DFT results

At the r2SCAN+U level, a neutral Cr-site vacancy (v<sub>Cr</sub>) in VCrO<sub>4</sub>-III shows a ΔM<sub>tot</sub> per vacancy of 0.22 μB.

At the r2SCAN+U level, Cr<sub>3</sub>P<sub>2</sub>O<sub>8</sub> in P2<sub>1</sub>/c, monoclinic shows a density of 3.75 g cm⁻³ and an E<sub>compound</sub> − E<sub>competing</sub> phases of 41 meV/atom.

According to r2SCAN, Ba<sub>2</sub>YB<sub>2</sub>O<sub>6</sub>Cl(0 0 1) in P2<sub>1</sub>/m, monoclinic has a surface energy of 0.4 J/m^2.

According to r2SCAN, harmonic, CuYSb<sub>2</sub> in P4/nmm, tetragonal has a r2SCAN frequency of the lowest optical mode at Γ (negative values denote imaginary frequencies) of 31 cm⁻¹, a largest vibrational wavenumber at the Brillouin-zone centre (r2SCAN, LO shift omitted) of 174 cm⁻¹, a lowest r2SCAN vibrational frequency among modes that double the unit cell (negative for an imaginary mode) of 17 cm⁻¹, a r²SCAN minimum phonon frequency (negative if imaginary, otherwise set to 0) of 0 cm⁻¹, a r²SCAN maximum phonon frequency ω<sub>max</sub> of 180 cm⁻¹ and a mode-averaged phonon frequency ω<sub>avg</sub> from the r2SCAN meta-GGA of 116 cm⁻¹.

According to r2SCAN, ZrY<sub>2</sub>N<sub>3</sub> in P-3m1, trigonal has a shear elastic modulus of 147 GPa and a Young's modulus of 354 GPa.

According to r2SCAN, Re<sub>5</sub>MoTi<sub>4</sub> in P4/mmm, tetragonal has a magnetic moment per atom of 0.0 μB per atom.

According to the study of a defect (r2SCAN+rVV10, against HSE06's band edges), interstitial Cu in Sb2AsS2 in C2/m has a defect formation energy E<sub>f</sub> (E<sub>F</sub> at midgap, most favorable chemical potentials) of 0.73 eV and an interstitial formation energy at mid-gap (elemental reference) of 0.50 eV.

At the r2SCAN+rVV10 level, TcIn<sub>36</sub>Te<sub>17</sub>Se<sub>18</sub> in P3m1, trigonal shows a shear elastic modulus of 15 GPa and a Young's modulus of 37 GPa.

According to r2SCAN+D4, AuGeTe in Pmn2<sub>1</sub>, orthorhombic has a magnetic moment per atom of 0.0 μB per atom.

According to r2SCAN+rVV10, BiSb2Te3 in P-3m1 has a bulk elastic modulus of 33 GPa.

According to r2SCAN+U, Mo<sub>3</sub>Y<sub>2</sub>O<sub>12</sub> in C2/c, monoclinic has a magnetic moment per atom of 0.0 μB per atom.

At the LDA level, Bi<sub>2</sub>Ag<sub>2</sub>La in Cmcm, orthorhombic (compare: mixture) shows a V<sub>LDA</sub> of 24.39 Å3/atom and a LDA formation energy of -0.481 eV/atom.

According to HSEsol, Sn<sub>8</sub>Ba<sub>15</sub>KTe<sub>24</sub> in P1, triclinic has a V/N of 39 Å3/atom.

At the r2SCAN+rVV10 level, Sc4NiTe in Pnma shows a bulk elastic modulus of 78 GPa.

According to PBEsol, wurtzite-stannite SnHgAg<sub>2</sub>Se<sub>4</sub>(1 1 0) has a surface energy of 0.2 J/m^2.

At the LDA against the same mixture relaxed again level, Cd2Ge2SbP3 in C2 (compare: mixture) shows a LDA energy relative to the mixture of competing phases of 44 meV/atom.

According to HSE06, Mg<sub>2</sub>Ca<sub>2</sub>As<sub>3</sub> in C2/m, monoclinic has a computed energy band gap of 1.0 eV.

According to r2SCAN, InAg<sub>5</sub>Ca in Pnma, orthorhombic has a density of 8.02 g cm⁻³, an E<sub>compound</sub> − E<sub>competing</sub> phases of 10 meV/atom, a cohesive energy of the solid of 2.88 eV/atom and a DOS at the Fermi level of 0.33 per eV per atom.

At the r2SCAN level, Sn<sub>7</sub>Ni<sub>2</sub>Ce<sub>3</sub> in Cmmm, orthorhombic shows a computed energy band gap of 0.0 eV.

According to r2SCAN, In<sub>3</sub>Ni<sub>2</sub>Sr<sub>3</sub> in C2/m, monoclinic has a bulk elastic modulus of 39 GPa.

According to HSE06+D3, MgPSe2S in C2/m has a computed smallest direct band-gap energy E<sub>g</sub>,dir of 3.10 eV, a computed band gap including spin-orbit coupling of 3.06 eV, a density of 3.76 g cm⁻³ and an E<sub>compound</sub> − E<sub>competing</sub> phases of 4 meV/atom.

At the r2SCAN level, Hf<sub>4</sub>PdCa<sub>23</sub>O<sub>32</sub> in Cmmm, orthorhombic shows a largest atom-resolved magnetic moment of 1.26 μB, a magnetisation μ<sub>0M</sub> of 0.00 T and an energy of the lowest non-ferromagnetic order relative to the ferromagnetic state of -5 meV per magnetic atom.

According to r2SCAN, Ag3Cu3P2S8 in P1 has a magnetic moment per atom of 0.0 μB per atom.

At the r2SCAN level, a neutral Cu-site vacancy (V<sub>Cu</sub>) in HgCuSe<sub>2</sub> in I-42d, tetragonal (Cu-rich conditions) shows a formation enthalpy of 1.6 eV.